Simulation summary

PBEsol run on Y4Po3Te (space group Pm-3m) finished: V/N = 29.9 Å3/atom
rev-vdW-DF2 run on InSb2S4F (space group C2/m) finished: V/N = 22.7 Å3/atom
HSE06 run on NaRhS₂ (space group P3̄m1, #164) finished: V/N = 17.7 Å3/atom
r²SCAN run on Hf₆In₂S (space group Fm3̄m, #225) finished: V/N = 21.5 Å3/atom
PBEsol run on Ba₄SiGe₃N₈ (space group P4̄, #81) finished: V/N = 15.2 Å3/atom
EAM (force field) run on Ag₃Cu₄ (space group I4/mmm, #139) finished: V/N = 14.0 Å3/atom
PBEsol run on Ti4CoIr3 (space group Cmmm) finished: V/N = 14.2 Å3/atom
PBEsol run on Sc₄PtNi₃ (space group R3̄m, #166) finished: V/N = 15.8 Å3/atom